Calculations on Ba7Ga4Sb9 (Pmmn) with r2SCAN+rVV10 yield a formation energy of -0.97 eV per atom.